DFT results

* [In(C$_{2}$O$_{4}$)$_{2}$(H$_{2}$O)$_{2}$]− in water, distorted octahedral, singlet, ligand bound by 4 carboxyl O; ligand, in any protonation state: oxalate: ωB97M-V/SMD//B3LYP-D4 with no outer waters minimum Wiberg bond order between In and a carboxyl O of the ligand 0.36, highest WBI among the bonds from In to the ligand's carboxyl O atoms 0.37, In–OH2 Wiberg bond index 0.28